DFT results

According to ωB97M-V//ωB97X-D3(BJ), the gas-phase dissociation SnMe3Cl⁺ → SnMe3⁺ + Cl (remark: not checked against measurements) has an energy of dissociation at 0 K of 1.43 eV.

At the ωB97M-V//ωB97X-D3(BJ) level, the gas-phase dissociation SiHMe2⁻ → SiHMe⁻ + CH3 (remark: not checked against measurements) shows an energy of dissociation at 0 K of 3.04 eV.

According to ωB97M-V//ωB97X-D3(BJ), the gas-phase dissociation nPrOH⁺ → CH3CH2CHOH⁺ + H (parent molecule: 1-propanol) (remark: not checked against measurements) has an energy of dissociation at 0 K of 0.68 eV.

At the ωB97M-V//ωB97X-D3(BJ) level, the gas-phase dissociation SO2I2⁺ (in loosely held pieces) → SOI2⁺ (rearranged) + O (remark: not checked against measurements) shows an energy of dissociation at 0 K of 5.38 eV.

According to ωB97M-V//ωB97X-D3(BJ), the gas-phase dissociation ZrF(NMe2)⁺ → Zr(NMe2) + F⁺ (remark: not checked against measurements; a ground state's spin is unsure) has an energy of dissociation at 0 K of 18.03 eV.

According to ωB97M-V//ωB97X-D3(BJ), the gas-phase dissociation IrCp(CNMe)⁺ → Ir(CNMe)⁺ + Cp (CNMe: methyl isocyanide) (remark: not checked against measurements) has an energy of dissociation at 0 K of 4.35 eV.

At the ωB97M-V//ωB97X-D3(BJ) level, NH2⁻ loss from NbO(NH2)3⁻ to form NbO(NH2)2 in the gas phase (remark: not checked against measurements) shows an energy of dissociation at 0 K of 3.45 eV.

According to ωB97M-V//ωB97X-D3(BJ), the gas-phase dissociation EtCOMe⁺ → CH3CH2C(O)CH2 + H⁺ (parent molecule: 2-butanone) (remark: not checked against measurements) has an energy of dissociation at 0 K of 8.15 eV.

According to ωB97M-V//ωB97X-D3(BJ), NiPr2⁻ loss from SiH(NiPr2)⁻ to form SiH in the gas phase (remark: not checked against measurements; more diffuse functions might bind the anion more) has an energy of dissociation at 0 K of 3.32 eV.

According to ωB97M-V//ωB97X-D3(BJ), the gas-phase dissociation ZnH(hmds)⁺ → Zn(hmds)⁺ + H (hmds: bis(trimethylsilyl)amido) (remark: not checked against measurements) has an energy of dissociation at 0 K of 2.76 eV.

At the ωB97M-V//ωB97X-D3(BJ) level, anion dissociation (SiFBr3⁻ → SiBr3⁻ + F, gas phase) (remark: not checked against measurements) shows an energy of dissociation at 0 K of 4.28 eV.

At the ωB97M-V//ωB97X-D3(BJ) level, the gas-phase dissociation MoOCl(NEt2)⁻ → MoCl(NEt2)⁻ + O (remark: not checked against measurements; a ground state's spin is unsure) shows an energy of dissociation at 0 K of 6.79 eV.